First-principles data

| Crystal | Case | Method | Remark | Quadrupole coupling C_Q of ¹⁷O [MHz] | Field-gradient asymmetry η |
|---|---|---|---|---|---|
| amorphous InGaZnO₄ generated with a cooling rate of 3 K/ps | O atom (of a hydroxyl; neighbours Zn at 2.01 Å (which has 4 O), In at 2.28 Å (6 O), In at 2.30 Å (5 O); H at 0.987 Å; 0.99 Å from the defect) at interstitial H (charge +1; as a hydroxyl; nearest metals Zn at 2.4 Å, In at 2.6 Å, In at 2.7 Å, Zn at 2.9 Å and Zn at 3.0 Å) | LAK on r2SCAN geometries | such values missed their lab check; a learned potential made the glass | -5.37 | 0.25 |